r²SCAN+rVV10 run on monoclinic Ni3Sn4(100)/tetragonal ThOS(001) stack, lattice match 2 (remark: this method failed a lab check: work of separation) finished: W_sep = 1.47 J/m^2
r²SCAN+rVV10 run on monolayer WSi2N4 on Bi(0001) finished: unrelaxed work of separation W_sep = 0.248 J/m^2, interlayer distance = 3.54 Å, contact work function = 3.92 eV, vacuum level shift on adding the 2D layer = -0.238 eV
r²SCAN+rVV10 with HSE06 band edges run on monoclinic Sb2AsS2(20-1) on top of tetragonal SnO(001) finished: hole barrier from Sb2AsS2 into SnO = 0.185 eV, electron barrier from SnO into Sb2AsS2 = 0.549 eV
HSE06 + spin-orbit coupling run on AlGaP (6.25% Al)/GaAsP (62.5% P), pseudomorphic on GaP(001) finished: electron barrier from Al0.0625Ga0.9375P into GaAs0.375P0.625 = 0.0146 eV, hole barrier from Al0.0625Ga0.9375P into GaAs0.375P0.625 = -0.350 eV, calculated energy gap of Al0.0625Ga0.9375P = 2.22 eV, calculated energy gap of GaAs0.375P0.625 = 1.89 eV
r²SCAN+rVV10 with HSE06 band edges run on P-4m2 AlInP2(001) [zincblende (100)] on P4/nmm BiOF(001) finished: hole barrier from AlInP2 into BiOF = 2.74 eV, electron barrier from BiOF into AlInP2 = 0.725 eV
r²SCAN+rVV10 with HSE06 band edges run on monoclinic Zn2V2O7(110) on top of β-ZrMo2O8(11-1) finished: hole barrier from Zn2V2O7 into ZrMo2O8 = 0.860 eV, electron barrier from ZrMo2O8 into Zn2V2O7 = -0.0183 eV
r²SCAN+rVV10 with HSE06 band edges run on trigonal CaZn2P2(0001) on top of rhombohedral KHoS2(0001) (remark: 4f levels left out) finished: hole barrier from CaZn2P2 into KHoS2 = -0.926 eV, electron barrier from KHoS2 into CaZn2P2 = -2.61 eV
r²SCAN+rVV10 with HSE06 band edges run on P4/nmm CaHBr(001) on P42/mnm SnO2(100) finished: hole barrier from CaHBr into SnO2 = 1.54 eV, electron barrier from SnO2 into CaHBr = 3.84 eV
r²SCAN+rVV10 with HSE06 band edges run on tetragonal Ca4As2O(001) on top of cubic Si(110), lattice match 2 finished: hole barrier from Ca4As2O into Si = -0.941 eV, electron barrier from Si into Ca4As2O = -0.198 eV
r²SCAN+rVV10 run on hexagonal Zr3Al3C5(0001)/orthorhombic Si2N2O(010) stack (remark: this method failed a lab check: work of separation) finished: W_sep = 2.76 J/m^2
r²SCAN+rVV10 with HSE06 band edges run on fcc Al(100)/tetragonal BiOI(001), lattice match 2 (remark: this method failed a lab check: a barrier's change between two metals on one substrate) finished: Ec − EF at the interface = -0.311 eV, EF − Ev at the interface = 2.32 eV
r²SCAN+rVV10 with HSE06 band edges run on trigonal GeO2(10-10) on top of trigonal MgAl2C2(0001) finished: hole barrier from GeO2 into MgAl2C2 = -3.87 eV, electron barrier from MgAl2C2 into GeO2 = -0.962 eV
r²SCAN+rVV10 run on WTeSe/WSTe vdW heterojunction finished: E_bind = 18.1 meV/Å^2, interlayer distance = 3.73 Å, interface dipole potential step = 0.100 eV
a dielectric-dependent hybrid + spin-orbit coupling run on YScO3/SrTiO3, pseudomorphic on YAl0.25Lu0.75O3(001) finished: hole barrier from YScO3 into SrTiO3 = -0.286 eV, calculated energy gap of YScO3 = 6.59 eV, calculated energy gap of SrTiO3 = 3.38 eV
the RPA on the rivals' mixture (on r²SCAN's orbitals) run on BaCu2Ge (Pmmn) finished: RPA energy relative to competing phases = 28 meV per atom
r²SCAN+rVV10 run on Fd-3m CoAl2O4(110) on F-43m GaAs(110) finished: W_sep = 1.24 J/m^2, minimum distance across the interface d_min = 1.92 Å, interfacial dipole energy = -0.172 eV
r²SCAN+rVV10 with HSE06 band edges run on tetragonal SnF4(001) on top of orthorhombic Sr2Ta2O7(010) finished: hole barrier from SnF4 into Sr2Ta2O7 = -4.51 eV, electron barrier from Sr2Ta2O7 into SnF4 = -3.33 eV
DFT (r2SCAN) run on Ga7Y2 (C2/m, no. 12), (111) facet finished: WF = 4.10 eV
HSE06 + spin-orbit coupling run on AlP/AlAs on AlP(001) finished: electron barrier from AlP into AlAs = 0.125 eV, hole barrier from AlP into AlAs = -0.709 eV, calculated energy gap of AlP = 2.25 eV, calculated energy gap of AlAs = 1.67 eV
r²SCAN+rVV10 run on tetragonal TaO2(100)/monoclinic Ba2ZnO3(010) stack (remark: this method failed a lab check: work of separation) finished: W_sep = 0.449 J/m^2
r²SCAN+rVV10 run on Ag(001) bonded to LiYF4(112) (scheelite type) finished: interfacial distance = 2.28 Å
r²SCAN+rVV10 with HSE06 band edges run on F-43m AlSb(110) on Fm-3m CdF2(110) finished: hole barrier from AlSb into CdF2 = 5.20 eV, electron barrier from CdF2 into AlSb = 1.53 eV
r²SCAN+rVV10 run on Pm-3m CuAu3(110) on Cmcm CaAg(001) finished: W_sep = 2.67 J/m^2, minimum distance across the interface d_min = 2.73 Å, contact potential difference (CPD) = 1.93 eV
r²SCAN+rVV10 run on chalcopyrite CuInTe2(001)/cubic Ge(100) stack finished: minimum distance across the interface d_min = 2.39 Å